Simulation summary

| Formula | Case | Method | Remark | Result |
|---|---|---|---|---|
| OH-terminated m-ZrO2(-111) (4.5 bridging OH nm⁻²) | surface Zr atom (bonded to 6 O, and to Cl of the adsorbate; 1.5 Å below the adsorbate-free surface's top heavy atom; one of 2 alike) beside intact adsorbed MoOCl4, at a coverage of 0.75/nm² | HSE06 ΔSCF on r2SCAN+rVV10 geometries | its lab check passed, but had no case like this; its calibration, in a metal, may not carry over; a bond of the surface opens; less sure for a transition metal in a compound | Zr 3d5/2 BE (vs. E_vac of the adsorbate-free surface, one-point calibration to experiment) 186.22 eV |
| pristine NiSi(010) in the Pnma setting with b as the smallest lattice parameter | Zr atom (bonded to 3 N and 5 C, and to Si and Ni of the surface) of intact adsorbed ZrCp(NMe2)3, at a coverage of 0.44/nm² | r2SCAN ΔSCF on r2SCAN+rVV10 geometries | its lab check passed, but had no case like this; the thin slab distorts; the surface is metastable, as it has a lower form; partly dissociated, with a bond stretched by over 18%; its calibration, in a metal, may not carry over; less sure for a transition metal in a compound | binding energy of the Zr 3d5/2 photoemission line (zero at the Fermi level, calibrated using one measured line) 180.88 eV |
| α-cristobalite SiO2(101) slab with single (Q3) silanols at a coverage of 4.9 nm⁻² | Zr atom (in a molecule with no bond to the surface; bonded to 4 N) of intact adsorbed Zr(NMe2)4, at a coverage of 0.61/nm² | r2SCAN ΔSCF on r2SCAN+rVV10 geometries | its lab check passed, but had no case like this; its calibration, in a metal, may not carry over; at best metastable, as a reacted form is lower; less sure for a transition metal in a compound | Zr 3d5/2 BE (vs. E_vac of the adsorbate-free surface, one-point calibration to experiment) 186.02 eV |